First-principles data

r2SCAN predicts that La4C5 (Pbam, No. 55) has a volume of 19.8 Å³/atom. r2SCAN+rVV10 predicts that NaBiS2 (C2/c, No. 15) has a volume of 23.2 Å³/atom. HSE06 predicts that BaRu(SO4)2 (C2/m) has a volume of 14.2 Å³/atom. r2SCAN+U gives KCu2ScAl2Si2O12 (P-1, No. 2) a volume of 12.5 Å³/atom. r2SCAN gives PbCu23GeAs7S32 (Cm, No. 8) a volume of 18.6 Å³/atom. r2SCAN+rVV10 gives Li4C3 (C2/m, No. 12) a volume of 9.7 Å³/atom. r2SCAN+U gives BiCuO2 (P2_1/m, No. 11) a volume of 16.2 Å³/atom. rev-vdW-DF2 predicts that Si15As16P2S15 (P1, No. 1) has a volume of 22.8 Å³/atom. HSE06+D3 gives Cs6As2Se7 (P2_1/m, No. 11) a volume of 37.2 Å³/atom. r2SCAN gives Ta2PdC (P-3m1, No. 164) a volume of 14.3 Å³/atom. r2SCAN+U+rVV10 predicts that LiCuO2 (P-4m2) has a volume of 9.5 Å³/atom. r2SCAN gives NaLi4Mg4Zn6Al5Te20 (I-4, No. 82) a volume of 30.6 Å³/atom. r2SCAN+rVV10 predicts that NdNiBN (P4/nmm, No. 129) has a volume of 12.3 Å³/atom. r2SCAN gives Rh5In4Al (P2/m, No. 10) a volume of 15.9 Å³/atom. r2SCAN gives Cu2Mg10Zn13Te24 (Pm, No. 6) a volume of 29.8 Å³/atom. r2SCAN+rVV10 gives Ag3HfF7 (Cm, No. 8) a volume of 14.0 Å³/atom.